Relaxed structures from a DFT study of an In vacancy near the interface of HfO2 on In-terminated InAs(001)

They can include metastable forms and reference structures, such as a clean host or a free molecule. Learned potentials proposed many of the starting structures, and made any amorphous part.

A periodic cell (As80H4Hf84In95O190, charge -1), relaxed in HSE06:
453
Lattice="12.2171 12.2171 0 -12.2171 12.2171 0 -0.5656 0.4822 28.2393" pbc="T T T"
O -11.378 12.934 0.012
O 0.89 12.945 0
O 3.005 3.521 0.072
In -0.276 2.695 0.211
In -0.147 14.958 0.249
In -6.064 15.445 0.34
In 5.892 15.535 0.283
In -3.571 6.947 0.39
In -0.175 9.216 0.406
In -3.569 19.147 0.399
In 9.308 11.904 0.461
In -2.912 11.864 0.556
In -9.366 12.358 0.661
In 2.814 12.278 0.752
In 2.734 18.755 0.781
In 2.652 6.739 0.87
As 1.795 4.212 1.198
As -1.548 20.202 1.645
As -4.811 4.92 1.719
As 1.22 16.839 1.744
As -4.831 10.711 1.836
As 7.359 10.805 1.788
As -7.621 13.923 1.842
As -4.789 17.21 1.794
As -1.558 7.524 1.894
As -7.689 8.021 1.867
As -1.804 13.832 1.885
As 10.326 13.849 1.895
As 4.53 13.874 1.913
As 4.491 8.141 1.955
As 1.342 22.96 2.03
As 1.307 10.665 2.094
In -0.29 18.456 3.221
In -3.122 9.157 3.261
In 9.015 9.312 3.274
In 2.906 15.44 3.286
In -3.3 15.512 3.314
In 2.96 3.189 3.371
In -3.265 3.444 3.389
In -6.289 6.336 3.37
In 5.836 6.383 3.398
In -6.16 12.347 3.383
In -0.201 12.321 3.428
In 5.988 12.37 3.438
In 12.012 12.39 3.361
In -9.288 9.309 3.499
In 2.834 9.296 3.711
As -1.497 4.961 4.597
As 1.171 7.539 4.68
As 1.363 13.925 4.846
As 4.364 17.001 4.848
As 1.3 19.925 4.83
As 1.335 1.727 4.857
As 4.343 4.817 4.904
As -4.71 7.788 4.893
As 7.479 7.841 4.868
As -1.755 10.784 4.888
As -7.764 10.909 4.935
As 10.459 10.867 4.871
As -4.744 13.953 4.899
As 7.487 13.978 4.874
As -1.744 16.976 4.856
As 4.464 10.902 5.007
In -0.288 3.341 6.272
In -3.126 6.164 6.275
In -0.106 9.193 6.276
In -0.195 21.522 6.33
In 2.733 6.365 6.388
In -6.226 9.326 6.4
In -3.228 12.348 6.396
In -9.365 12.421 6.387
In 2.861 12.42 6.429
In 8.973 12.418 6.409
In -0.168 15.438 6.361
In -6.331 15.475 6.38
In 5.906 15.467 6.374
In -3.265 18.502 6.389
In 2.831 18.472 6.407
In 5.976 9.34 6.466
As -1.657 1.704 7.872
As -4.769 4.79 7.867
As 1.283 4.759 7.927
As -7.82 7.802 7.884
As -1.706 7.767 7.867
As 4.396 7.786 7.907
As 1.354 10.789 7.861
As -1.683 13.891 7.887
As -7.862 13.956 7.921
As 4.366 13.971 7.936
As -4.805 16.996 7.913
As -1.712 20.013 7.902
As 1.365 23.026 7.867
As -4.732 10.839 7.974
As 7.506 10.861 7.986
As 1.292 16.985 7.957
In -3.217 3.251 9.327
In -3.217 15.461 9.344
In 2.814 3.267 9.443
In -6.301 6.29 9.424
In -9.326 9.307 9.435
In 2.892 9.314 9.437
In -0.173 12.295 9.373
In -6.339 12.381 9.388
In 5.884 12.391 9.403
In -0.179 24.545 9.369
In -0.207 6.315 9.463
In 5.88 6.291 9.466
In -3.186 9.241 9.454
In 2.84 15.478 9.473
In -0.212 18.541 9.492
In -3.2 21.495 9.494
As -4.762 13.937 10.812
As 7.467 13.947 10.813
As -10.931 13.889 10.905
As 1.284 13.883 10.901
As -1.794 4.8 10.951
As 4.304 4.829 11.005
As -4.785 7.774 11.02
As 1.342 7.837 11.026
As -1.566 10.698 10.968
As -7.789 10.815 10.961
As 4.435 10.815 10.965
As -1.8 17.02 10.962
As 4.33 17.066 10.996
As -4.789 19.994 11.03
As 1.342 20.064 11.034
As -1.554 22.939 10.977
In -3.251 12.271 12.168
In 8.968 12.287 12.179
In -6.237 15.52 12.313
In 5.997 15.529 12.315
In -0.28 3.209 12.371
In -9.389 12.352 12.371
In 2.836 12.352 12.37
In -0.276 15.42 12.37
In -3.278 6.272 12.593
In 2.796 6.347 12.627
In -6.258 9.329 12.575
In 5.957 9.334 12.586
In -3.284 18.502 12.608
In 2.81 18.567 12.623
In -0.009 9.343 12.74
In -0.017 21.573 12.747
As -7.734 13.897 13.672
As -1.975 13.909 13.72
As 4.496 13.897 13.664
As 10.243 13.919 13.738
As -4.515 10.821 13.908
As 7.706 10.824 13.91
As 1.251 4.608 14.014
As 1.25 16.835 14
As -4.887 16.917 14.122
As 7.35 16.909 14.13
As -1.631 7.659 14.162
As 4.306 7.945 14.182
As -7.913 7.957 14.178
As 1.523 11.039 14.221
As -10.707 11.05 14.23
As -1.639 19.899 14.172
In -6.229 12.369 15.121
In 5.984 12.359 15.127
In -9.135 15.394 15.239
In 3.083 15.395 15.215
In -0.387 0.428 15.307
In -0.38 12.629 15.282
In -0.682 5.548 15.519
In -3.673 14.975 15.464
In 8.541 14.952 15.497
In -0.679 17.786 15.506
In -6.633 18.3 15.512
In 5.593 18.303 15.486
In -2.828 9.486 15.623
In -2.836 21.724 15.645
In -8.989 9.727 15.941
In 3.24 9.707 15.947
O -1.129 10.774 15.995
O -1.155 23.029 16.046
O -2.113 4.133 16.123
O 3.916 4.899 16.104
O -2.111 16.372 16.097
O 3.921 17.119 16.063
O -7.085 10.835 16.221
O 5.146 10.813 16.23
O -5.561 13.921 16.438
O 6.677 13.904 16.445
O -9.493 13.967 16.634
O 2.685 13.95 16.58
O -0.142 1.968 16.807
O -0.175 14.172 16.79
H -3.949 9.287 16.913
H 8.243 9.311 16.923
O 9.41 13.937 17.192
O -2.83 13.975 17.158
O 1.59 9.248 17.298
O 1.568 21.498 17.313
O -3.776 6.525 17.65
O -1.281 8.324 17.587
O 5.624 18.549 17.635
O -1.304 20.573 17.609
O -0.419 5.352 17.701
O 5.625 6.328 17.664
Hf -0.266 10.087 17.701
O -0.436 17.606 17.684
O -3.787 18.756 17.673
Hf -0.28 22.329 17.74
Hf -1.498 3.223 17.829
O 4.135 9.042 17.819
O -8.097 9.071 17.802
Hf -1.511 15.456 17.807
Hf 1.44 13.895 18.012
Hf 3.875 5.301 18.11
Hf -10.757 13.912 18.053
Hf 3.871 17.513 18.073
Hf -6.545 10.379 18.171
Hf 5.676 10.357 18.185
O -11.416 11.949 18.324
O 0.804 11.923 18.274
Hf -6.379 14.037 18.272
Hf 5.833 14.033 18.274
O 4.692 15.579 18.313
O -7.504 15.599 18.364
Hf -1.973 6.707 18.497
O -2.095 10.893 18.533
O -4.686 11.401 18.456
O 7.532 11.392 18.529
O -7.315 12.299 18.51
O 4.914 12.283 18.498
Hf -1.98 18.943 18.506
O 2.295 3.926 18.605
O 10.114 10.902 18.617
O 2.28 16.153 18.552
O 2.29 6.537 18.701
Hf -3.141 12.716 18.743
O 2.297 18.771 18.685
Hf 9.072 12.716 18.798
Hf -5.128 6.817 18.982
O -5.303 8.893 18.952
O 6.916 8.884 18.99
Hf -5.133 19.027 19.015
O -2.474 4.578 19.142
Hf 2.578 8.668 19.088
O -2.481 16.804 19.14
Hf 2.577 20.908 19.082
O 0.114 3.082 19.216
O 0.109 15.316 19.175
O -4.665 14.243 19.257
O 7.548 14.241 19.265
Hf 0.774 17.389 19.427
Hf 0.773 5.159 19.464
O -2.187 14.337 19.617
O 10.029 14.333 19.648
O 0.48 9.596 19.65
Hf -3.566 9.962 19.665
Hf 8.633 9.967 19.73
O -9.612 13.53 19.711
O 2.609 13.516 19.651
O 0.46 21.841 19.681
O -3.204 7.774 19.844
O -9.312 10.596 19.784
O 2.904 10.586 19.755
O -3.21 19.989 19.882
O -0.472 6.845 19.98
O 4.351 17.344 20.047
O -0.472 19.077 19.983
O -4.982 5.083 20.073
O 4.356 5.144 20.105
O -4.984 17.296 20.109
O -7.888 7.939 20.186
O 4.314 7.909 20.221
O 5.334 10.45 20.249
O -6.862 10.472 20.237
Hf 3.461 15.441 20.229
Hf -8.715 15.449 20.259
Hf -3.757 15.718 20.31
Hf 8.455 15.72 20.31
Hf -10.999 11.498 20.412
Hf 1.213 11.485 20.377
O 5.039 14.11 20.426
Hf -7.973 12.134 20.478
Hf 4.229 12.127 20.456
O -0.475 12.541 20.542
O -7.156 14.107 20.451
O -3.197 11.831 20.625
O 11.736 12.528 20.609
O 9.001 11.848 20.735
O 2.132 4.917 21.041
O 2.133 17.15 20.978
Hf -0.697 2.376 21.119
O 1.816 7.836 21.129
Hf -0.672 14.599 21.077
O 1.823 20.086 21.101
O -1.996 9.54 21.177
O -2.013 21.753 21.243
Hf -0.077 8.421 21.253
Hf -0.073 20.638 21.266
O -0.306 4.529 21.393
O -5.346 7.323 21.449
O -0.297 16.756 21.381
Hf 3.455 18.749 21.408
Hf 3.451 6.519 21.485
Hf -6.598 8.926 21.499
Hf 5.585 8.914 21.526
O -5.37 19.525 21.499
O -4.534 9.779 21.67
O 7.651 9.769 21.71
O -9.575 12.177 21.846
O 2.627 12.179 21.8
O 1.25 14.764 21.783
O 1.194 2.528 21.9
O 5.785 12.343 21.912
O -2.519 3.247 21.977
O -3.359 5.88 22.042
Hf -3.353 7.988 21.994
Hf -1.676 11.533 22.023
O -6.436 12.335 21.953
O -2.497 15.459 21.962
O 6.955 15.519 22.017
Hf -3.37 20.177 22.023
O 0.376 10.449 22.136
Hf 10.553 11.509 22.096
O -5.255 15.507 22.054
O -3.371 18.078 22.087
O 0.382 22.663 22.179
Hf -5.327 5.321 22.311
O -8.482 15.114 22.302
O 3.732 15.149 22.272
Hf -5.341 17.52 22.37
O 4.993 17.87 22.504
O -1.379 7.471 22.639
Hf -6.699 14.163 22.63
Hf 5.499 14.183 22.591
O -7.237 17.853 22.628
O -1.086 1.172 22.714
O -0.999 13.395 22.686
O -1.383 19.674 22.656
Hf -1.686 5.103 22.794
O -8.009 8.089 22.771
O 4.163 8.089 22.795
Hf -1.659 17.328 22.797
Hf 1.383 4.463 22.912
Hf 1.415 16.698 22.865
Hf -5.043 11.41 23.224
Hf 7.115 11.409 23.188
O -3.233 12.367 23.18
Hf -9.889 13.667 23.235
Hf 2.313 13.683 23.198
O -6.593 10.076 23.254
O 5.559 10.094 23.269
O 2.725 18.116 23.299
O 2.732 5.832 23.404
O 9.006 12.238 23.42
O 0.041 5.641 23.815
O 0.077 17.86 23.815
Hf -2.41 14.171 23.903
O -3.624 8.088 23.962
O -1.463 10.633 23.964
Hf 9.79 14.164 23.987
O -3.64 20.277 23.985
O -1.159 3.515 24.109
O -8.131 13.29 24.128
O -5.515 13.258 24.14
O 4.07 13.263 24.066
O 6.693 13.296 24.084
O -1.157 15.754 24.103
O -1.391 22.834 24.062
O -5.387 5.355 24.332
Hf 0.629 10.607 24.342
O 1.037 12.639 24.331
O 1.857 15.384 24.296
O 1.904 3.176 24.371
O -11.204 12.646 24.354
O -5.375 17.508 24.396
Hf 4.523 18.375 24.423
Hf 0.718 22.802 24.379
Hf 4.481 6.117 24.563
Hf 4.196 9.243 24.579
Hf -7.955 9.255 24.556
O -2.42 5.739 24.669
O 0.346 8.595 24.727
O -9.478 10.586 24.719
O -2.396 17.965 24.683
O 0.373 20.807 24.705
Hf -1.655 7.832 24.797
O 2.668 10.55 24.755
Hf -1.641 20.056 24.81
O -3.83 15.217 24.916
O 8.356 15.256 24.895
O 7.723 10.532 24.986
O -4.354 10.594 24.977
O -6.462 7.836 25.067
O 5.71 7.784 25.074
O 3.151 7.633 25.324
O 3.185 19.873 25.267
O 4.116 16.758 25.382
O -1.628 13.216 25.481
O 10.606 13.157 25.519
Hf -0.694 4.817 25.704
Hf -4.735 8.639 25.707
Hf 7.44 8.572 25.719
Hf 9.582 11.195 25.669
Hf -0.632 17.03 25.699
Hf -2.426 11.194 25.818
O -8.109 16.839 25.816
Hf -4.017 4.895 25.884
Hf -3.929 17.082 25.892
O -7.159 10.458 26.041
Hf 3.868 12.242 25.986
Hf -8.272 12.254 26.008
Hf -5.134 13.977 26.001
Hf 6.978 14.048 25.965
O -2.555 21.34 26.048
O 1.312 5.358 26.136
O -2.511 9.109 26.072
O 5 10.409 26.065
Hf 1.342 19.591 26.112
Hf 1.277 7.398 26.168
O -0.098 11.176 26.155
Hf 0.313 13.229 26.247
O 1.369 17.56 26.17
O -0.69 19.04 26.239
Hf 2.413 3.662 26.327
O -0.731 6.818 26.253
Hf -11.912 13.205 26.274
Hf 2.539 15.884 26.273
O 0.216 23.322 26.32
O 2.404 13.662 26.447
O 0.203 3.107 26.516
O -9.796 13.668 26.537
O -4.149 6.787 26.595
O 0.252 15.348 26.556
O -4.15 18.963 26.628
O -3.917 12.664 26.737
O 8.211 12.722 26.661
O 5.265 13.429 26.657
O -6.889 13.458 26.705
O -2.23 4.336 26.957
O -5.227 15.795 27.038
O 6.867 15.864 26.969
O -2.173 16.571 26.966
H 2.867 18.926 27.43
H 2.776 6.742 27.517
O -5.295 8.944 27.64
O 6.905 8.901 27.658
O 10.08 11.173 27.674
O 0.866 8.463 27.825
O -2.123 11.101 27.844
O 3.469 11.494 27.848
O 0.989 20.669 27.756
O -8.694 11.498 27.86
O 3.395 16.274 27.955
In -7.028 10.113 28.228
In 5.162 10.128 28.227
In -0.394 22.259 28.206

A periodic cell (As80H4Hf84In95O190, charge -2, net moment 1 μB), relaxed in HSE06:
453
Lattice="12.2171 12.2171 0 -12.2171 12.2171 0 -0.5656 0.4822 28.2393" pbc="T T T"
In 5.672 9.53 0.019
O 0.939 12.939 0.016
O -11.133 12.868 0.083
In -0.116 14.949 0.281
In -6.27 15.479 0.274
In 5.91 15.523 0.274
In -3.656 6.893 0.404
In -3.606 19.085 0.424
In -2.904 11.864 0.494
In 9.323 11.905 0.467
In 0.301 2.614 0.562
In 3.107 5.681 0.669
In 2.857 12.289 0.805
In 2.748 18.743 0.774
In -9.279 12.187 0.911
As -1.624 7.991 1.593
As -1.561 20.164 1.632
As -4.785 4.873 1.755
As 4.45 7.76 1.756
As -4.845 10.761 1.818
As 7.356 10.766 1.758
As 10.446 13.833 1.82
As 1.236 16.834 1.758
As -4.803 17.102 1.773
As -7.68 8.007 1.877
As -1.794 13.796 1.871
As 4.577 13.878 1.942
As 1.128 4.66 1.978
As -7.64 13.907 1.966
As 1.342 10.641 2.103
As 1.288 22.842 2.134
In -0.309 18.434 3.227
In 2.859 3.222 3.346
In -3.208 9.223 3.317
In 9.008 9.282 3.258
In 2.916 15.421 3.293
In -3.314 15.472 3.291
In -3.171 3.342 3.365
In -6.285 6.312 3.374
In 5.909 6.342 3.406
In -6.199 12.334 3.448
In -0.208 12.29 3.416
In 5.999 12.295 3.438
In 11.974 12.349 3.422
In 2.856 9 3.492
In 2.934 21.442 3.565
As -1.499 4.941 4.603
As 1.13 7.449 4.685
As 1.376 13.879 4.834
As -1.742 16.92 4.849
As 1.344 1.667 4.886
As 4.369 4.772 4.891
As -4.709 7.751 4.915
As 7.515 7.807 4.885
As 4.411 10.738 4.865
As -1.738 10.766 4.916
As 10.44 10.806 4.901
As -4.722 13.918 4.925
As 7.505 13.925 4.854
As 4.378 16.973 4.86
As 1.292 19.854 4.872
As -7.761 10.842 4.983
In -0.257 3.308 6.258
In -3.123 6.113 6.294
In -0.072 9.151 6.273
In 2.89 12.308 6.346
In 2.762 6.312 6.361
In -6.22 9.283 6.44
In 5.96 9.307 6.426
In -3.212 12.33 6.42
In -9.363 12.377 6.412
In 8.97 12.382 6.422
In -6.327 15.449 6.378
In -0.156 15.396 6.352
In 5.928 15.417 6.358
In 2.84 18.42 6.436
In -3.243 18.456 6.395
In -0.192 21.481 6.351
As -1.657 1.688 7.867
As 1.295 4.734 7.925
As -1.702 7.743 7.864
As 4.396 7.758 7.897
As 1.369 10.759 7.856
As -7.852 13.925 7.928
As -1.665 13.869 7.904
As 4.366 13.897 7.881
As -4.798 16.965 7.92
As 7.437 16.97 7.877
As -1.705 19.971 7.92
As 4.398 19.978 7.911
As 1.363 22.988 7.89
As -4.718 10.811 7.991
As 7.486 10.82 7.973
As 1.296 16.933 7.97
In -3.214 3.223 9.33
In 2.82 3.24 9.44
In 2.9 9.283 9.434
In -0.154 12.265 9.372
In -6.331 12.358 9.395
In 5.883 12.36 9.393
In -3.209 15.44 9.351
In 2.857 15.41 9.449
In 5.916 18.467 9.443
In -0.182 24.527 9.367
In -0.201 6.29 9.454
In 5.885 6.271 9.458
In -3.174 9.21 9.462
In -0.2 18.505 9.502
In -3.208 21.465 9.487
In 2.893 21.494 9.452
As -4.753 13.914 10.817
As 7.463 13.918 10.809
As -10.93 13.867 10.907
As 1.293 13.852 10.909
As -1.794 4.784 10.95
As 4.309 4.809 11.003
As -4.785 7.751 11.025
As 1.342 7.817 11.027
As -1.557 10.678 10.97
As -7.785 10.793 10.967
As 4.436 10.792 10.965
As -1.794 16.996 10.973
As 4.321 17.019 10.992
As -4.791 19.972 11.035
As 1.344 20.035 11.047
As -1.56 22.916 10.971
In -3.245 12.247 12.174
In 8.968 12.265 12.181
In -6.228 15.504 12.31
In 6.001 15.505 12.313
In -0.279 3.193 12.366
In -9.384 12.334 12.372
In 2.843 12.326 12.379
In -0.267 15.397 12.373
In -3.275 6.256 12.597
In 2.802 6.331 12.624
In -6.252 9.314 12.58
In 5.961 9.321 12.588
In -3.281 18.484 12.61
In 2.814 18.536 12.627
In -0.006 9.326 12.742
In -0.019 21.557 12.748
As -7.725 13.88 13.669
As -1.975 13.896 13.725
As 4.499 13.881 13.669
As 10.239 13.909 13.734
As -4.504 10.797 13.915
As 7.711 10.807 13.917
As 1.248 4.596 14.008
As 1.249 16.814 14.008
As -4.875 16.895 14.122
As 7.351 16.893 14.126
As -1.634 7.653 14.169
As -7.915 7.945 14.177
As 4.302 7.943 14.179
As -10.71 11.041 14.231
As 1.515 11.03 14.23
As -1.64 19.886 14.177
In -6.216 12.356 15.118
In 5.998 12.358 15.128
In -9.134 15.381 15.225
In 3.089 15.383 15.22
In -0.387 0.432 15.308
In -0.381 12.634 15.297
In -0.684 5.539 15.513
In -3.672 14.949 15.48
In 8.542 14.943 15.5
In -0.683 17.771 15.509
In -6.622 18.296 15.488
In 5.599 18.296 15.48
In -2.816 9.47 15.657
In -2.825 21.711 15.661
In -8.986 9.726 15.942
In 3.239 9.717 15.944
O -1.143 10.794 16.025
O -1.156 23.034 16.047
O -2.122 4.135 16.123
O 3.919 4.898 16.063
O -2.117 16.359 16.105
O 3.921 17.117 16.053
O -7.075 10.829 16.224
O 5.15 10.821 16.228
O -5.541 13.909 16.438
O 6.686 13.908 16.447
O 2.69 13.943 16.589
O -9.518 13.95 16.609
O -0.153 1.983 16.804
O -0.165 14.188 16.791
H -3.966 9.319 16.928
H 8.244 9.322 16.932
O 9.411 13.941 17.201
O -2.816 13.954 17.181
O 1.576 9.27 17.306
O 1.565 21.508 17.315
O 5.624 6.333 17.638
O -3.776 6.544 17.646
O -1.293 8.348 17.583
O 5.621 18.557 17.627
O -1.303 20.582 17.6
O -0.425 5.37 17.689
Hf -0.271 10.11 17.727
O -0.433 17.608 17.683
O -3.78 18.767 17.662
Hf -0.281 22.344 17.744
Hf -1.505 3.236 17.834
O -8.103 9.082 17.808
O 4.127 9.064 17.809
Hf -1.509 15.455 17.817
Hf -10.767 13.923 18.042
Hf 1.445 13.91 18.022
Hf 3.865 5.303 18.067
Hf 3.863 17.523 18.061
Hf -6.547 10.385 18.181
Hf 5.675 10.373 18.184
O 0.794 11.944 18.294
O -11.431 11.962 18.325
Hf -6.374 14.044 18.273
Hf 5.843 14.046 18.28
O -7.515 15.594 18.315
O 4.694 15.589 18.303
Hf -1.974 6.726 18.496
O -4.688 11.411 18.506
O 7.532 11.407 18.535
O -7.316 12.307 18.503
O 4.914 12.299 18.495
O 2.277 16.159 18.542
Hf -1.977 18.955 18.506
O 2.282 3.934 18.558
O -2.1 10.905 18.587
O 10.114 10.913 18.623
O 2.295 6.551 18.694
O 2.292 18.779 18.689
Hf -3.14 12.725 18.785
Hf 9.073 12.729 18.813
Hf -5.133 6.821 18.978
O -5.313 8.902 18.974
O 6.911 8.896 18.988
Hf -5.136 19.036 18.994
O -2.468 4.599 19.145
Hf 2.573 8.691 19.083
O -2.471 16.814 19.138
Hf 2.567 20.922 19.087
O 0.108 3.102 19.219
O 0.108 15.321 19.188
O -4.661 14.257 19.262
O 7.556 14.26 19.272
Hf 0.769 17.394 19.432
Hf 0.769 5.172 19.451
O -2.187 14.349 19.635
O -2.19 2.136 19.654
O 0.466 9.617 19.668
Hf -3.581 9.973 19.706
Hf 8.632 9.977 19.733
O 2.609 13.538 19.663
O -9.612 13.55 19.693
O 0.456 21.849 19.683
O -3.202 7.795 19.843
O -9.326 10.616 19.778
O 2.898 10.606 19.753
O -3.203 20.011 19.867
O 4.355 5.146 20.044
O -0.463 6.866 19.97
O 4.348 17.359 20.026
O -0.467 19.087 19.98
O -4.985 5.088 20.053
O -4.978 17.307 20.079
O -7.899 7.95 20.182
O 4.323 7.937 20.193
O -6.884 10.483 20.241
O 5.332 10.468 20.243
Hf -8.727 15.461 20.229
Hf 3.476 15.455 20.221
Hf -3.75 15.733 20.315
Hf 8.466 15.739 20.325
Hf -11.013 11.509 20.425
Hf 1.212 11.499 20.398
O -7.16 14.128 20.427
O 5.049 14.122 20.418
Hf 4.232 12.143 20.457
Hf -7.99 12.153 20.469
O -0.48 12.544 20.572
O 11.727 12.546 20.615
O -3.209 11.855 20.7
O 8.999 11.86 20.748
O 2.136 4.905 20.995
O 2.135 17.138 20.975
Hf -0.7 2.396 21.13
O 1.825 7.864 21.103
Hf -0.679 14.612 21.097
O 1.821 20.099 21.102
O -2.002 9.544 21.224
O -2.01 21.765 21.248
Hf -0.072 8.427 21.269
Hf -0.075 20.651 21.273
O -0.3 4.559 21.414
Hf 3.451 6.524 21.413
O -5.349 7.323 21.439
O -0.295 16.768 21.39
Hf 3.445 18.752 21.398
Hf -6.608 8.927 21.492
Hf 5.602 8.921 21.509
O -5.352 19.536 21.475
O -4.551 9.781 21.676
O 7.657 9.777 21.701
O -9.589 12.205 21.837
O 2.634 12.19 21.809
O 1.224 14.758 21.824
O 1.184 2.539 21.896
O -6.429 12.367 21.919
O 5.795 12.358 21.905
O -2.501 3.263 21.991
O -3.356 5.863 22.03
Hf -3.353 7.966 21.997
O -5.25 15.521 22.029
O -2.497 15.477 21.976
O 6.958 15.526 22.013
O -3.348 18.089 22.05
Hf -3.358 20.187 22.021
Hf -1.66 11.534 22.068
Hf 10.552 11.526 22.109
O 0.382 10.457 22.154
O 0.378 22.677 22.18
Hf -5.338 5.326 22.304
O -8.499 15.125 22.274
O 3.728 15.141 22.262
Hf -5.324 17.537 22.338
O -7.233 17.836 22.52
O 4.973 17.851 22.469
O -1.376 7.448 22.634
Hf -6.711 14.194 22.608
Hf 5.503 14.188 22.599
O -1.092 1.188 22.725
O -1.049 13.408 22.692
O -1.371 19.683 22.657
Hf -1.684 5.104 22.838
O -7.995 8.075 22.772
O 4.219 8.057 22.78
Hf -1.662 17.33 22.811
Hf 1.383 4.493 22.897
Hf 1.413 16.702 22.873
O -6.634 10.113 23.227
O 5.56 10.113 23.243
Hf -5.076 11.428 23.181
Hf 7.124 11.419 23.193
Hf -9.898 13.699 23.248
Hf 2.323 13.688 23.22
O 2.707 5.904 23.301
O -3.211 12.301 23.341
O 2.719 18.127 23.289
O 9.014 12.245 23.445
O 0.076 17.858 23.827
O 0.055 5.623 23.877
O -3.636 8.094 23.948
O -1.401 10.676 24.029
Hf -2.397 14.175 23.967
Hf 9.819 14.163 24.044
O -3.627 20.294 23.979
O -8.126 13.292 24.097
O -5.526 13.29 24.107
O 4.085 13.283 24.078
O 6.684 13.282 24.091
O -1.152 15.751 24.129
O -1.385 22.848 24.073
O -1.171 3.522 24.177
O -5.441 5.398 24.302
O 1 12.655 24.314
O 1.863 15.396 24.309
O -5.345 17.564 24.34
O 1.878 3.212 24.353
Hf 4.488 6.183 24.42
Hf 0.691 10.603 24.368
O -11.211 12.668 24.372
Hf 4.541 18.392 24.394
Hf 0.712 22.827 24.406
Hf -7.965 9.28 24.556
Hf 4.228 9.264 24.573
O -2.432 5.779 24.654
O 0.337 8.599 24.657
O -9.485 10.608 24.704
O 2.719 10.603 24.71
O -2.393 17.978 24.68
O 0.373 20.823 24.713
Hf -1.648 7.824 24.796
Hf -1.639 20.065 24.811
O -3.842 15.237 24.904
O 8.324 15.255 24.863
O 7.723 10.539 24.991
O -4.449 10.581 24.969
O 5.736 7.818 25.062
O -6.473 7.857 25.052
O 3.151 7.663 25.236
O 3.183 19.892 25.257
O -8.107 16.783 25.418
O 4.115 16.792 25.381
O -1.598 13.189 25.514
O 10.651 13.154 25.552
Hf -4.748 8.61 25.713
Hf 7.454 8.58 25.74
Hf -2.583 11.214 25.695
Hf 9.589 11.207 25.68
Hf -0.647 17.045 25.72
Hf -0.716 4.801 25.799
Hf -4.012 4.894 25.884
Hf -3.959 17.095 25.89
O -2.541 9.142 26.018
O -7.191 10.47 26.048
Hf 3.887 12.239 26.018
Hf -8.306 12.291 26.008
Hf -5.193 14.034 25.976
Hf 6.986 14.045 25.965
O -2.546 21.352 26.049
Hf 1.292 7.421 26.141
O 4.995 10.395 26.093
Hf 1.349 19.599 26.107
O 1.366 17.571 26.183
O -0.69 19.052 26.245
Hf 2.535 3.715 26.285
O 1.328 5.328 26.297
O -0.723 6.826 26.251
O 0.159 11.179 26.274
Hf -11.842 13.241 26.317
Hf 0.358 13.268 26.253
Hf 2.556 15.913 26.275
O -9.762 13.748 26.432
O 2.431 13.69 26.42
O 0.257 23.341 26.351
O -4.186 6.789 26.599
O 0.253 15.364 26.585
O -4.138 18.97 26.626
O 0.205 3.103 26.663
O -3.979 12.705 26.692
O 8.234 12.727 26.655
O 5.282 13.427 26.68
O -6.927 13.486 26.704
O -2.337 4.426 26.889
O -5.314 15.853 26.984
O 6.85 15.859 26.958
O -2.197 16.577 26.957
H 2.848 6.958 27.377
H 2.885 18.934 27.421
O 0.959 8.633 27.577
O -5.334 8.926 27.642
O 6.908 8.872 27.675
O -2.126 11.141 27.71
O 10.103 11.173 27.682
O 1.005 20.667 27.759
O -8.708 11.503 27.862
O 3.473 11.498 27.87
O 3.412 16.281 27.965
O -8.782 16.525 28.02
In -7.035 10.119 28.22
In -0.304 10.121 28.175
In -0.379 22.251 28.211
